DFT results

Within LAK on r2SCAN geometries, an O atom (bonded to 1 In and 2 Ga; 3.28 Å from the defect) at an O vacancy holding one H (charge +1; as H on metal; the missing O was bonded to 1 In and 2 Ga; nearest metals Ga at 1.9 Å, In at 2.5 Å, Ga at 2.9 Å, Ga at 2.9 Å and Ga at 3.3 Å) in amorphous In-Ga-Zn oxide (In:Ga:Zn = 1:4:1) (remark: such values missed their lab check; a learned potential made the glass) is found to have an electric quadrupole coupling constant C_Q of the O-17 nucleus of 4.84 MHz.
A Si atom (in Cl3Si; bonded to 3 Cl, and to O of the surface) of the adsorbed product of the step O-H* + Si(nPr)Cl3 → O-SiCl3* + C3H8 on a-SiO₂ with OH coverage of 4.1 nm⁻² (adsorbate coverage of 0.69 per nm²) was studied in PBEsol ΔSCF on r2SCAN+rVV10 geometries (remark: not checked against measurements; one small patch, and a learned potential made the glass; the surface is metastable, as it has a lower form; the product may have lower forms), where its core-level Si 2p3/2 binding-energy shift (relative to Si bonded to C and 3 Cl in gaseous Si(nPr)Cl3) equals 0.57 eV.
The vacancy–hydrogen complex (V_Si–Hᵢ) in β-Si₃N₄ (defect charge of -3) was studied in r2SCAN (remark: such values missed their lab check), where its initial-state ΔBE(N 1s) vs. defect-free crystal (single atom at r = 1.4 Å from defect center) equals -2.00 eV, its initial-state ΔE_B(N 1s) w.r.t. perfect crystal (avg. of 2 atoms at r = 2.0 Å from defect center, lower-valued of 2 site types at this r) equals -3.87 eV, its initial-state ΔE_B(N 1s) w.r.t. perfect crystal (one atom at r = 2.0 Å from defect center, higher-valued of 2 site types at this r) equals -3.66 eV, its initial-state ΔBE(N 1s) vs. defect-free crystal (single atom at r = 3.0 Å from defect center) equals -1.45 eV and its initial-state N 1s BE shift vs. the perfect crystal (avg. of 2 atoms, 3.2 Å from defect center) equals -1.45 eV.
L12 Pt₃Zn (space group Pm-3m) was studied in r2SCAN, where its unit-cell edge length a equals 3.896 Å. In the lab, Pt3Zn (Pm-3m) shows a = 3.89 Å (L1_2, stable below about 800 C).
Within harmonic transition-state theory on rev-vdW-DF2, AlHF(a) → AlH(a) + F(a) on the Ir(111) facet (remark: this method missed its lab check on barriers) is found to have a log10 of the backward rate constant in site⁻¹ s⁻¹ at 300 °C and unit coverages of 12.9.
the gas-phase reaction LuH3 → LuH2 + H was studied in PBE0-D3(BJ) (remark: not checked against measurements), where its enthalpy of bond dissociation at 298 K equals 284.8 kJ/mol and its ΔS of reaction at T = 298 K and p = 1 bar equals 106 J/(mol K).
SiMe3(NMe2) adsorbed on Si0.5Ge0.5(100)-(2×1), with one H on each dimer atom (non-dissociative adsorption, θ = 0.82 nm⁻²) was studied in ωB97M-V//r2SCAN+rVV10 (remark: not checked against measurements; one random arrangement of the alloy), where its E_ad (negative values indicate attraction to the surface) equals -0.54 eV.
Within r2SCAN+rVV10, Ir/W(110) surface alloy with 0.25 ML Ir in the top layer (remark: the added element's arrangement is assumed) is found to have a work function φ of 4.91 eV.